A Zr atom (bonded to 7 O at 2.01 to 2.60 Å; 3.0 Å from the defect's centre; 0.8 Å into the amorphous ZrO2 from the interface) at an O vacancy (charge 0; 2.8 Å into the amorphous ZrO2 from the interface) in a stack of amorphous ZrO2 on an amorphous SiO2 substrate was studied in r²SCAN ΔSCF on HSE06 geometries (remark: atoms' shifts narrowly missed their lab check; one small model of the interface; includes a wider rearrangement of the stack; atoms move off their sites), where its Zr 3d CLS vs. the same atom with the defect absent equals -1.78 eV.
Zr on Sc's site next to interstitial H in cubic Sc2O3 in Ia-3 (charge 0, on the Sc site with 6 O at 2.08 to 2.16 Å, atom: Zr with 1 H at 2.03 Å and 6 O at 2.07 to 2.22 Å, part of the defect) was studied in HSE06 ΔSCF on r²SCAN geometries (remark: such values missed their lab check, which had only other elements), where its Zr 3d core-level binding energy shift relative to substitutional Zr on the Sc site in charge state +1 equals -0.48 eV.
A hafnium–vacancy defect pair (HfZr–VO) in monoclinic zirconium(IV) oxide in P2_1/c (charge 0, on the O site with 4 Zr at 2.15 to 2.27 Å, atom: Zr with 6 O at 2.05 to 2.26 Å, 2.2 Å from the defect) was studied in r²SCAN ΔSCF (remark: such values missed their lab check, which had only other elements), where its Zr 3d core-electron binding energy shift (ΔCEBE) relative to the pristine lattice equals -0.98 eV, its initial-state term of ΔEB(Zr 3d) (defective minus perfect crystal) equals -0.43 eV and its final-state term of the Zr 3d CLS (referenced to the defect-free bulk) equals -0.55 eV.
Within PBEsol ΔSCF on HSE06 geometries, a Zr atom (bonded to 6 O at 2.03 to 2.31 Å; 2.5 Å from the defect's centre; 4.1 Å into the amorphous ZrO2 from the interface) at an O vacancy (charge +1; spin moment 1 μB; 5.6 Å into the amorphous ZrO2 from the interface) in a stack of amorphous ZrO2 on an amorphous Al2O3 substrate (remark: atoms' shifts narrowly missed their lab check; one small model of the interface; the mean of any spin-split line; includes a wider rearrangement of the stack) is found to have an EB − ⟨EB⟩ for Zr 3d (average taken inside the amorphous ZrO2 without the defect) of -0.57 eV.
A zirconium–nitrogen defect pair (Zr_Hf–N_i) in baddeleyite-type hafnium(IV) oxide (charge +1, atom: Zr with 7 O at 2.12 to 2.23 Å and 1 N at 2.16 Å, part of the defect) was studied in HSE06 ΔSCF on r²SCAN geometries (remark: such values missed their lab check, which had only other elements), where its Zr 3d core-level binding energy shift relative to substitutional Zr on the Hf site in charge state 0 equals 0.01 eV.
Within PBEsol ΔSCF on HSE06 geometries, a Zr atom (bonded to 6 O at 2.03 to 2.28 Å and 1 H at 2.05 Å; bonded to the added H; 5.0 Å into the amorphous Hf0.5Zr0.5O2 from the SiO2/Hf0.5Zr0.5O2 interface nearest the channel's upper face) at interstitial H (charge -1; 4.7 Å into the amorphous Hf0.5Zr0.5O2 from the SiO2/Hf0.5Zr0.5O2 interface nearest the channel's lower face) in a stack of Hf0.5Zr0.5O2-on-SiO2 dielectric stack on the (001) surface of silicon (remark: atoms' shifts narrowly missed their lab check; one small model of the interface; a final state kept from drawing electrons into an empty level) is found to have an EB − ⟨EB⟩ for Zr 3d (average taken inside the amorphous Hf0.5Zr0.5O2 without the defect) of -0.35 eV, a Zr 3d ΔBE (initial-state part, ref. mean BE inside a-Hf0.5Zr0.5O2 without the defect) of -0.24 eV and a final-state term in ΔEB(Zr 3d), taking the interior mean of the defect-free amorphous Hf0.5Zr0.5O2 as zero of -0.11 eV.
A Zr atom (bonded to 7 O at 2.05 to 2.45 Å; 2.4 Å from the defect's centre; 4.2 Å into the orthorhombic Hf0.5Zr0.5O2 from the interface) at an O vacancy (charge +2; 3.0 Å into the orthorhombic Hf0.5Zr0.5O2 from the interface) in a stack of orthorhombic Hf0.5Zr0.5O2(100) on amorphous SiO2 was studied in r²SCAN ΔSCF on HSE06 geometries (remark: atoms' shifts narrowly missed their lab check; one small model of the interface; the alloy is an ordered stand-in), where its Zr 3d CLS referenced to the mean line inside the orthorhombic Hf0.5Zr0.5O2 without the defect equals 0.48 eV.
Within PBEsol ΔSCF on r²SCAN geometries, Zr on Ga's site next to interstitial H in beta-Ga2O3 in C2/m (charge 0, on the Ga site with 6 O at 1.94 to 2.07 Å, atom: Zr with 1 H at 2.03 Å and 6 O at 2.05 to 2.29 Å, part of the defect) (remark: such values missed their lab check, which had only other elements) is found to have a Zr 3d core-level binding energy shift relative to substitutional Zr on the Ga site in charge state +1 of -0.82 eV.